Computed values

## production of CHF2⁻ plus CH2FCF2 by dissociative attachment of a free electron to vapor-phase CHF2CF2CH2F, parent molecule: 1,1,2,2,3-pentafluoropropane
ωB97M-V//ωB97X-D3(BJ) results
remark: not checked against measurements
reaction threshold energy from thermochemistry at 0 K: 3.23 eV

## gas-phase dissociative ionization e⁻ + TiCp(NH2)2 → TiCp(NH2) + NH2⁺ + 2 e⁻
PBE0-D3(BJ)//ωB97X-D3(BJ) results
remark: not checked against measurements
reaction threshold energy from thermochemistry at 0 K: 14.87 eV

## gas-phase ion-pair formation e⁻ + GeH3(OSiMe3) → GeH2(OSiMe3)⁺ + H⁻ + e⁻
B2GP-PLYP-D3(BJ)//ωB97X-D3(BJ) results
remark: not checked against measurements
reaction threshold energy from thermochemistry at 0 K: 9.91 eV

## the gas-phase dissociative ionization e⁻ + SiCl(NCO) → SiCl + NCO⁺ + 2 e⁻
B2GP-PLYP-D3(BJ)//ωB97X-D3(BJ) results
remark: not checked against measurements
reaction threshold energy from thermochemistry at 0 K: 16.52 eV

## gas-phase dissociative electron attachment e⁻ + Htfac → CH3C(O)CHCCF3 + OH⁻, parent molecule: trifluoroacetylacetone (enol)
ωB97M-V//ωB97X-D3(BJ) results
remark: not checked against measurements
reaction threshold energy from thermochemistry at 0 K: 3.49 eV

## the gas-phase dissociative electron attachment e⁻ + AlBr3(NCMe) → AlBr2(NCMe)⁻ (as loosely held pieces) + Br, NCMe: acetonitrile
ωB97M-V//ωB97X-D3(BJ) results
remark: not checked against measurements
reaction threshold energy from thermochemistry at 0 K: 2.28 eV

## the gas-phase ion-pair formation e⁻ + IrOBr2 → IrBr2⁺ + O⁻ + e⁻
r²SCAN-D4//ωB97X-D3(BJ) results
remark: not checked against measurements; a ground state's spin is unsure
reaction threshold energy from thermochemistry at 0 K: 12.58 eV

## EI fragmentation Mo(C4H6)(CO)3 + e⁻ → [CO]⁺ + Mo(C4H6)(CO)2 + 2e⁻ (gas phase), ligand: butadiene
r²SCAN-D4//ωB97X-D3(BJ) results
remark: not checked against measurements
reaction threshold energy from thermochemistry at 0 K: 15.96 eV

## gas-phase dissociative ionization e⁻ + ZrCpMe → ZrMe⁺ + Cp + 2 e⁻
PBE0-D3(BJ)//ωB97X-D3(BJ) results
remark: not checked against measurements
reaction threshold energy from thermochemistry at 0 K: 10.70 eV

## MnF3⁻ formation by electron attachment to gas-phase MnF4 with loss of a neutral fluorine atom
B2GP-PLYP-D3(BJ)//ωB97X-D3(BJ) results
remark: not checked against measurements
reaction threshold energy from thermochemistry at 0 K: -1.39 eV

## gas-phase DEA reaction ReBr4 + e⁻ → ReBr3 + Br⁻
r²SCAN-D4//ωB97X-D3(BJ) results
remark: not checked against measurements
reaction threshold energy from thermochemistry at 0 K: -0.39 eV

## gas-phase dissociative ionization e⁻ + CNMe → CN + CH3⁺ + 2 e⁻, parent molecule: methyl isocyanide
CCSD(T)//ωB97X-D3(BJ) results
reaction threshold energy from thermochemistry at 0 K: 13.97 eV

## gas-phase dissociative ionization e⁻ + Ta(NtBu)(NMe2) → Ta(NtBu)⁺ + NMe2 + 2 e⁻
r²SCAN-D4//ωB97X-D3(BJ) results
remark: not checked against measurements; a ground state's spin is unsure
reaction threshold energy from thermochemistry at 0 K: 10.39 eV

## dissociative ionization of gaseous TaOI into TaI + O⁺ + 2 e⁻ by electron impact
B2GP-PLYP-D3(BJ)//ωB97X-D3(BJ) results
remark: not checked against measurements; a ground state's spin is unsure
reaction threshold energy from thermochemistry at 0 K: 22.21 eV

## gas-phase reaction e + SrO → O⁺ + Sr + 2e
PBE0-D3(BJ)//ωB97X-D3(BJ) results
remark: not checked against measurements
reaction threshold energy from thermochemistry at 0 K: 18.06 eV

## the gas-phase dissociative ionization e⁻ + Ru(CO)2(PH3) → Ru(CO)2 + PH3⁺ + 2 e⁻
ωB97M-V//ωB97X-D3(BJ) results
remark: not checked against measurements
reaction threshold energy from thermochemistry at 0 K: 11.19 eV

## e + ReCl5 → Cl + ReCl4+ + 2e (dissociative ionization, gas phase)
B2GP-PLYP-D3(BJ)//ωB97X-D3(BJ) results
remark: not checked against measurements
reaction threshold energy from thermochemistry at 0 K: 10.86 eV

## the gas-phase ion-pair formation e⁻ + 1-C4H8 → C2H5⁺ + C2H3⁻ + e⁻, parent molecule: 1-butene
B2GP-PLYP-D3(BJ)//ωB97X-D3(BJ) results
remark: not checked against measurements
reaction threshold energy from thermochemistry at 0 K: 11.66 eV

## gas-phase dissociative electron attachment e⁻ + SiMe3(OH) → SiMe3⁻ + OH
ωB97M-V//ωB97X-D3(BJ) results
remark: not checked against measurements
reaction threshold energy from thermochemistry at 0 K: 4.73 eV

## the gas-phase dissociative electron attachment e⁻ + C6F6 → C6F5 + F⁻, parent molecule: hexafluorobenzene
r²SCAN-D4//ωB97X-D3(BJ) results
remark: not checked against measurements
reaction threshold energy from thermochemistry at 0 K: 1.81 eV

## gas-phase DEA reaction CF3 + e⁻ → CF2 + F⁻
PBE0-D3(BJ)//ωB97X-D3(BJ) results
remark: not checked against measurements
reaction threshold energy from thermochemistry at 0 K: 0.64 eV

## production of SiH3O⁻ plus TaCl4 by dissociative attachment of a free electron to vapor-phase TaCl4(OSiH3)
PBE0-D3(BJ)//ωB97X-D3(BJ) results
remark: not checked against measurements
reaction threshold energy from thermochemistry at 0 K: 1.55 eV

## gas-phase ion-pair formation e⁻ + Ir(hfac) → Ir⁺ + hfac⁻ + e⁻, hfac: hexafluoroacetylacetonato
B2GP-PLYP-D3(BJ)//ωB97X-D3(BJ) results
remark: not checked against measurements; includes a large, rough spin-orbit shift; a ground state's spin is unsure
reaction threshold energy from thermochemistry at 0 K: 8.37 eV

## gas-phase dissociative ionization e⁻ + Si(NMe2)3(NEtMe) → Si(NMe2)2(NEtMe) + NMe2⁺ + 2 e⁻
ωB97M-V//ωB97X-D3(BJ) results
remark: not checked against measurements; a ground state's spin is unsure; the ion is taken intact, though it has a lower isomer
reaction threshold energy from thermochemistry at 0 K: 13.16 eV

## gas-phase dissociative ionization e⁻ + CaMe → Ca⁺ + CH3 + 2 e⁻
r²SCAN-D4//ωB97X-D3(BJ) results
remark: not checked against measurements
reaction threshold energy from thermochemistry at 0 K: 7.51 eV

## H⁻ + CF2C channel in DEA to gaseous CF2=CH, parent molecule: 2,2-difluorovinyl radical
CCSD(T)//ωB97X-D3(BJ) results
remark: not checked against measurements
reaction threshold energy from thermochemistry at 0 K: 3.56 eV

## gas-phase ion-pair formation e⁻ + SiMe2(NC4H8) → SiMe(NC4H8)⁺ + CH3⁻ + e⁻, ligand: pyrrolidino
CCSD(T)//ωB97X-D3(BJ) results
remark: not checked against measurements
reaction threshold energy from thermochemistry at 0 K: 9.42 eV

## gas-phase dissociative electron attachment e⁻ + NHiPr → iPr + NH⁻, parent molecule: isopropylaminyl radical
CCSD(T)//ωB97X-D3(BJ) results
remark: not checked against measurements
reaction threshold energy from thermochemistry at 0 K: 2.97 eV

## the gas-phase ion-pair formation e⁻ + WH2Cl2 → WHCl2⁺ + H⁻ + e⁻
B2GP-PLYP-D3(BJ)//ωB97X-D3(BJ) results
remark: not checked against measurements
reaction threshold energy from thermochemistry at 0 K: 10.40 eV

## gas-phase DEA reaction SiH2(C2H4) + e⁻ → SiH(C2H4) + H⁻
ωB97M-V//ωB97X-D3(BJ) results
remark: not checked against measurements
reaction threshold energy from thermochemistry at 0 K: 3.17 eV

## production of OH⁻ plus TiF(OH)2 by dissociative attachment of a free electron to vapor-phase TiF(OH)3
CCSD(T)//ωB97X-D3(BJ) results
remark: not checked against measurements
reaction threshold energy from thermochemistry at 0 K: 2.81 eV

## gas-phase dissociative ionization e⁻ + Si(NEt2)(OMe)2 → Si(OMe)2 + NEt2⁺ (rearranged) + 2 e⁻
ωB97M-V//ωB97X-D3(BJ) results
remark: not checked against measurements
reaction threshold energy from thermochemistry at 0 K: 6.83 eV